Calculated properties

HSE06 on r2SCAN+rVV10 geometries gives (Zn, W)-codoped AlN in the rocksalt structure (25% and 8.33% of cation sites, respectively) (0 GPa, Al32Zn12W4N48 quasirandom supercell, single configuration) (remark: this method missed its lab check) a theoretical bandgap (counting any defect levels) of 1.92 eV. r2SCAN predicts that Gd/Ta co-doped orthorhombic Pbcn Hf0.5Zr0.5O2 with 3.12% Gd and 3.12% Ta on the cation sites (0 GPa, Hf15Zr15GdTaO64 quasirandom supercell, single configuration) (remark: not checked against measurements; 4f levels left out) has a theoretical bandgap (counting any defect levels) of 4.74 eV. DD-PBE0 on r2SCAN+rVV10 geometries gives perovskite-phase SrHfO3 with Ga occupying 1 of the Hf sites and F occupying 1 of the O sites in 8 formula units (lowest-energy configuration found, zero stress, space group P1) (remark: not checked against measurements) a theoretical bandgap of 6.40 eV. HSE06 on r2SCAN+rVV10 geometries gives zinc blende GaN with Dy on 33.3% of the cation sites (stress-free, one quasi-random Ga32Dy16N48 cell) (remark: this method missed its lab check; 4f levels left out) a theoretical bandgap (counting any defect levels) of 2.95 eV.